Computed values

Formula & Space group & Case & Method & Remark & Result \\
\hline
Mg2WO5 & Cmcm & F substituting for O (3-fold site), 1 in 30 & r²SCAN & - & total magnetization of the cell 1 Bohr magnetons; largest on-site spin moment 0.398 Bohr magnetons \\
FeNi2InC & P4/mmm & neutral In vacancy, 30-atom cell & r²SCAN & not the ground state; doubtful: two programs disagree under PBEsol & total magnetization of the cell 10.23 Bohr magnetons; largest on-site spin moment 2.361 Bohr magnetons \\
BiGaO$_2$S & P4mm & arsenic at the sulfur position, sublattice concentration 1/6 & r²SCAN & - & total magnetization of the cell 1 Bohr magnetons; largest on-site spin moment 0.323 Bohr magnetons \\
GaS & R-3m & iron at the sulfur position, sublattice concentration 1/26 & r²SCAN & - & total magnetization of the cell 2 Bohr magnetons; largest on-site spin moment 2.599 Bohr magnetons \\
AgNCO & Cmcm & chromium at the silver position, 25% Cr-doped & mTASK & doubtful: the moment doesn't fit the electron count, so bands are partly filled on this k-mesh & total magnetization of the cell 4.637 Bohr magnetons; largest on-site spin moment 4.081 Bohr magnetons \\
CuTa$_2$O$_6$ & Imm2 & titanium at the tantalum position, sublattice concentration 1/8 & r²SCAN+rVV10 & - & total magnetization of the cell 3 Bohr magnetons; largest on-site spin moment 0.678 Bohr magnetons \\
Cd$_3$Zn$_5$S$_4$Te$_4$ & P3m1 & bismuth at the tellurium position (site 4 of 4), sublattice concentration 1/12 & GGA-PBEsol & doubtful: the moment doesn't fit the electron count, so bands are partly filled on this k-mesh & total magnetization of the cell 0.762 Bohr magnetons; largest on-site spin moment 0.154 Bohr magnetons \\
In$_3$N$_2$P & P1 & germanium at the nitrogen position (site 3 of 4), sublattice concentration 1/8 & r²SCAN+D3(BJ)-ATM & doubtful & total magnetization of the cell 0.219 Bohr magnetons; largest on-site spin moment 0.094 Bohr magnetons \\
ZnTe & - & scandium at the zinc position, sublattice concentration 1/16 & HSE & doubtful & total magnetization of the cell 1 Bohr magnetons \\
TaMoSe2Te2 & P3m1 & Br substituting for Te (site 1 of 4), 1 in 12 & HISS & doubtful & total magnetization of the cell 4.96 Bohr magnetons; largest on-site spin moment 0.574 Bohr magnetons \\
Th2N2Se & P-3m1 & Sb substituting for Se, 1 in 6 & GGA-PBEsol & doubtful: the moment doesn't fit the electron count, so bands are partly filled on this k-mesh & total magnetization of the cell 0.750 Bohr magnetons; largest on-site spin moment 0.316 Bohr magnetons \\
MgAl2O4 & I41/amd & Pd substituting for Mg, 1 in 4 & GGA-PBEsol & - & total magnetization of the cell 1.999 Bohr magnetons; largest on-site spin moment 1.228 Bohr magnetons \\
SrFeO$_6$I & P312 & neutral interstitial iodine, 27-atom supercell & GGA-PBEsol & not the ground state & total magnetization of the cell 14 Bohr magnetons; largest on-site spin moment 3.772 Bohr magnetons \\
RbYTl$_2$Cl$_6$ & R3 & neutral interstitial copper, 30-atom supercell & GGA-PBEsol & doubtful & total magnetization of the cell 0.333 Bohr magnetons; largest on-site spin moment 0.044 Bohr magnetons \\
Na$_5$BrI$_4$ & I4/mmm & selenium at the iodine position (site 2 of 2), sublattice concentration 1/12 & LDA & - & total magnetization of the cell 1 Bohr magnetons; largest on-site spin moment 0.722 Bohr magnetons \\
YGe$_2$TaO$_8$ & I-4 & neutral interstitial lithium, 24-atom supercell & r²SCAN & doubtful: two programs disagree under PBEsol & total magnetization of the cell 1 Bohr magnetons; largest on-site spin moment 0.372 Bohr magnetons \\
GaAl$_5$N$_6$ & Amm2 & neutral vacancy on the nitrogen sublattice (site 5 of 6), 48-atom supercell & r²SCAN+D3(BJ) & - & total magnetization of the cell 1 Bohr magnetons; largest on-site spin moment 0.051 Bohr magnetons \\
Na2NiCrF7 & Imma & neutral Ni-on-Cr antisite, 44-atom cell & r²SCAN & not the ground state; doubtful: the moment doesn't fit the electron count, so bands are partly filled on this k-mesh & total magnetization of the cell 19.79 Bohr magnetons; largest on-site spin moment 2.554 Bohr magnetons \\
L12 Pd$_3$Sn & Pm-3m & rhodium at the tin position, sublattice concentration 1/8 & GGA-PBEsol & doubtful: the moment doesn't fit the electron count, so bands are partly filled on this k-mesh & total magnetization of the cell 0.540 Bohr magnetons; largest on-site spin moment 0.094 Bohr magnetons \\
LiSr$_3$TaO$_6$ & R-3c & neutral antisite lithium on the tantalum sublattice, 44-atom supercell & GGA-PBEsol & - & total magnetization of the cell 4 Bohr magnetons; largest on-site spin moment 0.517 Bohr magnetons \\
SrGe$_2$O$_5$ & C2/c & rubidium at the strontium position, sublattice concentration 1/4 & TASK & - & total magnetization of the cell 1 Bohr magnetons; largest on-site spin moment 0.637 Bohr magnetons \\
Fe3GaSn2 & P6/mmm & neutral Fe vacancy, 36-atom cell & r²SCAN & - & total magnetization of the cell 2.083 Bohr magnetons; largest on-site spin moment 2.551 Bohr magnetons \\
InAlN$_2$ & Pmn2$_1$ & neutral vacancy on the nitrogen sublattice (site 2 of 4), 32-atom supercell & r²SCAN & doubtful & total magnetization of the cell 0.250 Bohr magnetons; largest on-site spin moment 0.023 Bohr magnetons \\
CrAl$_5$ & C2/c & manganese at the chromium position, sublattice concentration 1/6 & GGA-PBEsol & doubtful & total magnetization of the cell 0.591 Bohr magnetons; largest on-site spin moment 0.854 Bohr magnetons \\